[r²SCAN ΔSCF on r²SCAN+rVV10 geometries] clean Si(100)-p(2×2) with buckled dimers, Si atom (in C3H9Si; bonded to 3 C, and to Si of the surface) of reacted SiMe3(OH) (split into C3H9Si (on Si) and OH (on Si)), surface coverage 0.85 nm⁻² (remark: not checked against measurements; other products may be lower): core-level Si 2p3/2 binding-energy shift (relative to Si bonded to O and 3 C in gaseous SiMe3(OH)) = -1.65 eV, initial-state part of the Si 2p3/2 shift (relative to Si bonded to O and 3 C in gaseous SiMe3(OH)) = 0.61 eV, final-state (screening) part of the Si 2p3/2 shift (relative to Si bonded to O and 3 C in gaseous SiMe3(OH)) = -2.26 eV
[r²SCAN ΔSCF on r²SCAN+rVV10 geometries] clean Co(0001) surface, Si atom (in C2H6Si; bonded to 2 C, and to 3 Co of the surface) of reacted SiMe3Cl (split into C2H6Si (on Co), CH3 (on Co) and Cl (on Co)), surface coverage 1.19 nm⁻² (remark: not checked against measurements; other products may be lower): Si 2p3/2 core-electron binding energy shift (ΔCEBE) from Si attached to 3 C and one Cl in an isolated Si(CH3)3Cl molecule after adding the work function of the surface without adsorbate = -2.74 eV, initial-state part of the Si 2p3/2 shift (relative to Si bonded to 3 C and Cl in gaseous SiMe3Cl, after adding the adsorbate-free surface's work function) = 0.71 eV, final-state (screening) part of the Si 2p3/2 shift (relative to Si bonded to 3 C and Cl in gaseous SiMe3Cl, after adding the adsorbate-free surface's work function) = -3.45 eV
[PBEsol ΔSCF on r²SCAN+rVV10 geometries] OH-terminated m-ZrO2(-111) (4.5 bridging OH nm⁻²), Si atom (in C3H9Si; bonded to 3 C, and to O of the surface) of reacted SiMe3Cl (split into C3H9Si (on O) and Cl (on Zr)), surface coverage 0.75 nm⁻² (remark: not checked against measurements; other products may be lower): Si 2p3/2 photoelectron line shift in binding energy, with Si coordinated to 3 C and one Cl in TMCS vapor set to zero = -0.97 eV
[r²SCAN ΔSCF on r²SCAN+rVV10 geometries] bare MgO(100), Si atom (bonded to 3 Cl and Si) of intact adsorbed Si2Cl6, coverage 0.71 per nm² (remark: not checked against measurements; a bond of the surface opens): ΔBE(Si 2p3/2) vs. Si bonded to 3 Cl and Si in Si2Cl6(g) = -2.03 eV, initial-state contribution to the Si 2p3/2 core-level shift relative to Si bonded to 3 Cl and Si in gas-phase Si2Cl6 = -1.09 eV, final-state contribution to the Si 2p3/2 core-level shift relative to Si bonded to 3 Cl and Si in gas-phase Si2Cl6 = -0.94 eV
[r²SCAN ΔSCF on r²SCAN+rVV10 geometries] amorphous Al2O3 with 7.2 OH per nm², Si atom (bonded to O and 3 C) of intact adsorbed SiMe3(OH), coverage 0.90 per nm² (remark: not checked against measurements; one small patch, and a learned potential made the glass; the surface is metastable, as it has a lower form): core-level Si 2p3/2 binding-energy shift (relative to Si bonded to O and 3 C in gaseous SiMe3(OH)) = 0.62 eV, initial-state part of the Si 2p3/2 shift (relative to Si bonded to O and 3 C in gaseous SiMe3(OH)) = 1.45 eV, final-state (screening) part of the Si 2p3/2 shift (relative to Si bonded to O and 3 C in gaseous SiMe3(OH)) = -0.83 eV
[HSE06 ΔSCF on r²SCAN+rVV10 geometries] amorphous SiO2 with 4.1 OH groups/nm², Si atom (in a molecule with no bond to the surface; bonded to O and 3 C) of intact adsorbed SiMe3(OEt), surface coverage 0.69 nm⁻² (remark: not checked against measurements; one small patch, and a learned potential made the glass; the surface is metastable, as it has a lower form): core-level Si 2p3/2 binding-energy shift (relative to Si bonded to O and 3 C in gaseous SiMe3(OEt)) = -0.14 eV
[r²SCAN ΔSCF on r²SCAN+rVV10 geometries] amorphous Si3N4 with 4.3 NH2 and 4.3 NH per nm², Si atom (bonded to 2 H and I, and to N of the surface) of intact adsorbed SiH2I2, coverage 0.86 per nm² (remark: not checked against measurements; one small patch, and a learned potential made the glass; the surface is metastable, as it has a lower form; partly dissociated, with a bond stretched by over 18%): Si 2p3/2 XPS chemical shift vs. Si bonded to 2 H and 2 I in SiH2I2 vapor = -2.85 eV, initial-state component of the Si 2p3/2 chemical shift with respect to silicon bonded to 2 hydrogen and 2 iodine atoms in gaseous SiH2I2 = -1.68 eV, final-state term of ΔE_B(Si 2p3/2) relative to Si coordinated to 2 H and 2 I in gaseous SiH2I2 = -1.17 eV
[r²SCAN ΔSCF on r²SCAN+rVV10 geometries] Ru(0001), with a quarter layer of O in hcp hollows (2×2), Si atom (bonded to 3 H and N; Si-N 1.78 Å) of intact adsorbed trisilylamine, coverage 0.99 per nm² (remark: not checked against measurements; at best metastable, as a reacted form is lower): Si 2p3/2 CLS (reference: Si bonded to 3 H and N in SiH3(NSi2H6) gas, WF of the adsorbate-free surface added) = -0.86 eV, initial-state part of the Si 2p3/2 shift (relative to Si bonded to 3 H and N in gaseous SiH3(NSi2H6), after adding the adsorbate-free surface's work function) = 0.94 eV, final-state (screening) part of the Si 2p3/2 shift (relative to Si bonded to 3 H and N in gaseous SiH3(NSi2H6), after adding the adsorbate-free surface's work function) = -1.80 eV